hexagonal Fe₃Ni₃Sb₂As (P6̄) by DFT-r2SCAN (remark: not the ground state; doubtful: the cell and its end members may not have kept one structure) -> enthalpy of mixing ΔH_mix from the P6̄2m end members FeNiAs and FeNiSb -33.94 meV atom⁻¹